First-principles data

With rev-vdW-DF2, we obtain for CH2C(O)CC(C)O on Mo(110) a shortest bond from adsorbate C to surface Mo of 2.06 Å, a shortest bond from adsorbate O to surface Mo of 2.13 Å, a longest C-C bond length within the adsorbate of 1.45 Å, a longest C-O bond length within the adsorbate of 1.41 Å and a C-H bond length within the adsorbate of 1.10 Å.

With r2SCAN+rVV10, we obtain for CF3COOH adsorbed on bare β-Mo2N(001) (coverage 0.69 per nm², intact) (remark: the surface is metastable, as it has a lower form) a shortest bond from adsorbate C to surface Mo of 2.24 Å, a shortest bond from adsorbate O to surface Mo of 2.03 Å, a largest change in C-O bond length on adsorption of 0.174 Å, a largest change in C-C bond length on adsorption of -0.022 Å and a largest change in C-F bond length on adsorption of 0.019 Å.

Calculations on CH3C(CH2)(CH3)N adsorbed on Mo/Si-terminated tetragonal MoSi2(110) with rev-vdW-DF2 yield a shortest bond from adsorbate C to surface Mo of 2.28 Å, a shortest bond from adsorbate N to surface Si of 1.83 Å, a shortest bond from adsorbate N to surface Mo of 2.40 Å, a longest C-C bond length within the adsorbate of 1.54 Å and a C-N bond length within the adsorbate of 1.53 Å.